DFT results

1. V_O–F complex near the a-Al₂O₃/a-SiO₂ interface, 0.5 Å into the amorphous SiO2 from interface 1: HSE06 (remark: one site in one model; includes a wider rearrangement of the stack; this method missed its lab check) ε(+1/-1) − E_VBM, a-Al₂O₃ 4.23 eV